BiCrO3 in Pm-3m, #221, on the lattice of TiBiO3 by DFT (LDA) -> net magnetic moment 0.58 μB/atom; vs measured: unstrained BiCrO3 (C2/c): saturation moment per atom = 0.01 μB (in a saturating field, approximate weak net moment of antiferromagnet, below 120 K)
In2S in Fmm2, #42 by DFT-HSE06 -> density of states within about 0.2 eV of the Fermi level 0.191 states/eV per atom, mean Fermi velocity 7.724 10⁵ m/s
Kr in Im-3m, #229 by HSE06+BSE -> binding energy of the lowest direct exciton 2.095 eV, energy of the lowest bright exciton 6.542 eV, refractive index at 589 nm with excitons 1.469; vs measured: Kr (solid, Fm-3m): exciton binding energy = 1.5 eV (Frenkel exciton, gap minus lowest exciton energy), refractive index = 1.367 (at 589 nm, 67 K)
Ga5In2P5Sb2 in R3m, #160 by DFT-r2SCAN -> formation energy -0.33 eV/atom